PBEsol gives LuUCN (space group P4/mmm, No. 123) an energy to lift an f electron into the empty bands, in the Hubbard-I limit of 2.5 eV.

PBEsol gives KEuAlNbO₆ (space group P1, No. 1) an energy to lift an f electron into the empty bands, in the Hubbard-I limit of 8.6 eV.

PBEsol predicts that Eu2O2(SO4) (space group C2/c) has an energy to lift an f electron into the empty bands, in the Hubbard-I limit of 8.7 eV.

PBEsol predicts that Rb₂LiEuCl₆ (space group Fm3̄m, No. 225) has an energy to lift an f electron into the empty bands, in the Hubbard-I limit of 8.6 eV.

PBEsol predicts that URu₂Si₂ (space group I4/mmm, No. 139) has an energy to lift an f electron into the empty bands, in the Hubbard-I limit of 3.2 eV.

PBEsol gives SmZrSb (space group I4/mmm, No. 139) an energy to lift an f electron into the empty bands, in the Hubbard-I limit of 5.4 eV.

PBEsol gives SmInSn₂ (space group P4/mmm, No. 123) an energy to lift an f electron into the empty bands, in the Hubbard-I limit of 5.9 eV.

PBEsol predicts that RbEuAs₂O₇ (space group R3m, No. 160) has an energy to lift an f electron into the empty bands, in the Hubbard-I limit of 8.4 eV.

PBEsol predicts that EuClF (space group P4/nmm) has an energy to lift an f electron into the empty bands, in the Hubbard-I limit of 3.5 eV.